## diffusion of the interstitial C along the coincidence interface of RuAl(110) with Ti-terminated TiN(111), matched at 13:21 surface cells, rotated by 11.3°, TiN strained by 1.7% and -1.2%
RPBE results
remark: the same calculation in r2SCAN missed its lab check; an idealized interface
defect formation energy at the boundary minus that of the same defect in bulk RuAl: -1.64 eV